amorphous SiO2 with 4.1 OH per nm², reaction O-H* + RuO4 → O-RuO3(OH)* at a full inhibitor layer of trimethoxy(phenyl)silane (bound by SiPh(OMe)3 + H* → SiC8H11O2* + CH4O; 2.1 per nm²), less one molecule per cell,, 1.45 nm² cell by HSE06-D3(BJ)//r2SCAN+rVV10 (remark: not checked against measurements; a lower path may exist; one patch of a glass that a learned potential made; the reference layer relaxed to a lower form; the slab has a lower form) => transition-state energy (relative to the separated reactants) 1.08 eV, activation barrier (from the adsorbed state) 1.75 eV, shift of the transition-state energy by the inhibitor (inhibited less uninhibited surface, each at its best site) 0.27 eV
gas-phase dissociative electron attachment e⁻ + SiF2(OtBu) → SiF2⁻ + OtBu by r2SCAN-D4//ωB97X-D3(BJ) (remark: not checked against measurements) => thermochemical threshold energy at 0 K 2.60 eV
gaseous ZnEtBr, name: bromo(ethyl)zinc by binary-encounter-Bethe (BEB) theory on Hartree-Fock orbitals with an ωB97M-V threshold (remark: not checked against measurements) => peak total electron-impact ionization cross section 12.2 Å², electron energy at the peak of the ionization cross section 71 eV
N on O's site in amorphous InGaZnO4, at an O site originally bonded to Zn at 1.92 Å, Zn at 1.95 Å, In at 2.09 Å, Zn at 2.22 Å by DD-PBE0 (remark: a learned potential made the glass; not checked against measurements, and a related check on crystals missed; a single hole may be bound too weakly; one site in one model) => transition level below conduction band (+1/0) 1.39 eV, transition level below conduction band (0/-1) 0.94 eV, transition level above valence band (+1/0) 2.12 eV, transition level above valence band (0/-1) 2.57 eV
Si(111) surface with each topmost Si atom bonded to one H atom, etch step (*Si)3Si• + HBr(g) → (*Si)3SiBr + H(g) (the dangling bond taking Br from HBr), cell area 1.15 nm² by r2SCAN+rVV10 => change in the cell's outward dipole (at the transition state, from the surface before the step) -0.17 e Å, Hirshfeld charge of the reacting Si atom (at the transition state) 0.06 e, Hirshfeld charge of the reacting Br atom (at the transition state) -0.06 e, Hirshfeld charge of the reacting H atom (at the transition state) -0.02 e, change in the cell's outward dipole (after the step, with any gaseous product gone, from the surface before the step) -0.11 e Å
SiH$_2$Cl* on Si-terminated Mo$_3$Si(110) by r2SCAN+rVV10//rev-vdW-DF2 (remark: the same calculation in rev-vdW-DF2 missed its lab check) => formation energy (against SiH4(g), HCl(g) and H2(g)) -2.02 eV
polar Pca2₁ ZrO$_2$ containing Ba on 6.25% of cation sites together with compensating O-site vacancies on 3.12% of O sites, (001) thin film under +2% biaxial strain, one quasirandom Zr$_{30}$Ba$_2$O$_{62}$ supercell by r2SCAN+rVV10 => effective coordination number of Ba 6.9, mean bond length of Ba 2.633 Å, effective coordination number of Zr 6.3, mean bond length of Zr 2.146 Å, effective coordination number of O 3.1, mean bond length of O 2.148 Å
a parallel bilayer of MoSe2 in AbA BcB stacking, sites lettered from the bottom, anions in capitals by r2SCAN+rVV10 (remark: not checked against measurements) => valence band maximum relative to the vacuum above (at Γ) -5.398 eV, share of the valence band maximum on layer 1 from the bottom 47 %, share of the valence band maximum on layer 2 from the bottom 53 %, conduction band minimum relative to the vacuum above (at K) -4.046 eV, share of the conduction band minimum on layer 1 from the bottom 100 %, share of the conduction band minimum on layer 2 from the bottom 0.00 %
dissociation of adsorbed CH$_3$CH$_2$C into adsorbed CH$_3$CHC and H on Mo(321) by rev-vdW-DF2 (remark: not checked against measurements) => reaction energy (each species adsorbed separately) -0.54 eV
thermal ALD of NiSi2 on Si-terminated NiSi2(111) from NiCp(NO), then SiH2I2, doses: 10 Pa for 2 s then 100 Pa for 10 s, with 5 s purges by a mean-field microkinetic model on r2SCAN+rVV10//rev-vdW-DF2 (worse than guessing on published processes) (remark: this model missed its lab check; growth from the precursor alone may be false; the model has no sink for the precursor's carbon, so any that stays limits growth; some by-products' volatility is assumed; saturation is unsure, as dense layers rebuild the surface; no growth of NiSi2, with solid SiO2 favoured; that may be false, as this functional puts deposition too far uphill) => net Ni growth per cycle (400 °C) 0.079 atoms/nm², net Si growth per cycle (400 °C) 0.16 atoms/nm²
clean monoclinic HfO$_2$($\bar{1}$11) surface, C atom (in C3H10NSi; bonded to 3 H and Si; one of 3 alike) of reacted SiMe3(NHSiMe3) (split into C3H9Si (on O) and C3H10NSi (on Hf)), 0.76 nm⁻² coverage by PBEsol ΔSCF on r2SCAN+rVV10 geometries (remark: its lab check passed, but had no case like this; other products may be lower) => core-level C 1s binding energy (from the vacuum level of the adsorbate-free surface, calibrated to one measured line) 289.20 eV
a-In-Zn-O (cation ratio In:Zn = 2:1), O atom (bonded to 2 In and 2 Zn; 3.67 Å from the defect) at interstitial H (charge -1; as H on metal; nearest metals Zn at 1.6 Å, In at 2.1 Å, In at 3.1 Å, In at 3.6 Å and Zn at 3.6 Å) by r2SCAN (remark: not checked against measurements; a learned potential made the glass; usually not the lowest form at this charge; without the cell's charged background, about 0.2 eV higher per unit of positive charge; with the core hole its sign may differ) => initial-state O 1s binding-energy shift (relative to its element's mean in the defect-free film) -0.43 eV, initial-state O 1s binding-energy shift (relative to the same atom without the defect) -0.21 eV
gas-phase dissociation GeH2(NCMe) → GeH2 + MeCN, NCMe: acetonitrile by PBE0-D3(BJ)//ωB97X-D3(BJ) (remark: not checked against measurements) => bond dissociation energy at 0 K 0.76 eV
clean (010) facet of α-MoO$_3$, ligand transfer O* + Htfac → O-H* + tfac* (tfac = trifluoroacetylacetonate), which hands tfac to a top Mo atom (originally bonded to 6 O), 1.29 nm² supercell by RPBE//r2SCAN+rVV10 (remark: not checked against measurements; a lower path may exist; the slab may be too thin) => activation barrier (from the adsorbed state) 2.38 eV, transition-state energy (relative to the separated reactants) 2.59 eV, reverse barrier 0.69 eV, overall barrier (largest rise from any state to a later one) 2.59 eV
amorphous Al$_2$O$_3$ with 7.2 OH/nm², reaction C5H7O2* + H2 → Hacac + H* at a full inhibitor layer of acetylacetone (enol) (bound by Hacac + OH* → C5H7O2* + H2O; 3.6 per nm²), lateral cell area 1.11 nm², under 10 Pa of gas by transition-state theory on HSE06-D3(BJ)//r2SCAN+rVV10 (remark: r2SCAN+rVV10 missed its lab check on layers' densities and losses; one patch of a glass that a learned potential made; the loss may only thin the layer; the slab has a lower form) => log10 of the net rate per site in s⁻¹, ignoring competing reactions (150 °C) -17.8, log10 of the net rate per site in s⁻¹, ignoring competing reactions (250 °C) -13.9, log10 of the net rate per site in s⁻¹, ignoring competing reactions (350 °C) -11.2, log10 of the net rate per site in s⁻¹, ignoring competing reactions (450 °C) -9.3
amorphous TiO2 with 4.1 OH per nm², MoCl5 adsorbed on a full inhibitor layer of ethanol (bound by EtOH + OH* → C2H5O* + H2O; 4.1 per nm²), less one molecule per cell,, 1.46 nm² cell by optB88-vdW//r2SCAN+rVV10 (remark: not checked against measurements; one patch of a glass that a learned potential made) => molecular adsorption energy (negative if bound) -1.52 eV
amorphous In-Ga oxide (In:Ga = 1:5), In atom (bonded to 6 O; 3.65 Å from the defect) at an O vacancy holding two H (charge 0; as two H on metals; the missing O was bonded to 1 In and 3 Ga; nearest metals Ga at 2.1 Å, Ga at 2.1 Å, In at 2.3 Å, Ga at 2.8 Å and In at 3.5 Å) by LAK on r2SCAN geometries (remark: such values missed their lab check, which had only other elements; a learned potential made the glass) => quadrupole coupling C_Q of ¹¹⁵In 180 MHz
dissociative electron attachment to gas-phase CHCl yielding CH⁻ + Cl by PBE0-D3(BJ)//ωB97X-D3(BJ) (remark: not checked against measurements; a ground state's spin is unsure) => thermochemical threshold energy at 0 K 2.73 eV
CH2 adsorbed on hydroxylated monoclinic ZrO2(-111), with 4.5 bridging OH per nm², coverage 0.75 per nm², intact by r2SCAN+rVV10 (remark: not checked against measurements) => adsorption energy (negative if bound) -2.52 eV
β-Ga$_2$O$_3$, platinum-for-gallium substitution (PtGa), 4i Wyckoff site, 6 O neighbours, mean distance 2.00 Å by r2SCAN => distance from the Pt atom to its nearest neighbour, O (charge +2) 1.96 Å, displacement of the Pt atom from the lattice site (charge +2) 0.08 Å, distance from the Pt atom to its nearest neighbour, O (charge +1) 2.01 Å, displacement of the Pt atom from the lattice site (charge +1) 0.09 Å
bare ruthenium(0001), inhibitor layer of dichlorodimethylsilane (bound by SiMe2Cl2 → SiC2H5Cl2* + ½ H2), inhibitor coverage 0.6 nm⁻² (molecules), 1.57 nm² cell by r2SCAN+rVV10 => fraction of the surface covered by the molecules' van der Waals spheres 0.20, diameter of the widest opening 9.8 Å, mean height of the molecules' top atoms above the surface 5.4 Å
intermediate of the aqueous Ga(OH)$_2$(H$_2$O)-AsH$_2$ + OH⁻ reaction (Ga–As cleavage, GaAs cluster model), 4 further explicit waters, etchant at 1 mol/L, hydrolysis; at this point: with the bond broken and no new group other than water on the metal by B3LYP-D4/C-PCM => Ga-As distance (bond to the leaving group) 4.134 Å
interstitial O in amorphous In-Zn-O with an In/Zn atomic ratio of 1/1, at a site where it rests at charge 0 as a peroxide ion, with O bonded to Zn at 2.16 Å, In at 2.18 Å, In at 2.30 Å, and O bonded to Zn at 2.16 Å, In at 2.16 Å, In at 2.39 Å, Fermi level at the conduction band minimum, against ½O2 by HSE06 (relaxed in HSE06) (remark: a learned potential made the glass; not checked against measurements, and a related check on crystals missed; one site in one model; a lower form of another sort isn't counted) => formation energy (charge -1) 0.82 eV
SiH$_4$ adsorbate on NH$_2$/NH-terminated β-Si$_3$N$_4$(0001) (6.0 NH$_2$ nm⁻², 6.0 NH nm⁻²), 0.67 intact molecules per nm² by RPBE-D3//r2SCAN+rVV10 (remark: not checked against measurements) => adsorption energy (negative if bound) -0.23 eV